{"compound": "theta-Al2O3", "system": "F dopant on an O site, 3-coordinate O site, mean O–Al bond length 1.79 Å, spin-only moments 0 μB (charge +1) and 1 μB (charge 0), charge +1 in a higher-lying local minimum", "method": "r2SCAN meta-GGA", "remark": "one charge is never the lowest (negative U)", "ΔQ (+1/0) [amu^½ Å]": 3.00, "max. atomic displacement, +1/0 [Å]": 0.44}
{"compound": "diamond cubic Si", "space_group": "Fd-3m, No. 227", "system": "Al-Ni pair (Al_Si–Ni_i), net magnetization 1 μB (q = 0), 0 μB (q = -1)", "method": "HSE06 hybrid DFT", "ΔQ (0/-1) [amu^½ Å]": 2.72, "max. atomic displacement, 0/-1 [Å]": 0.33}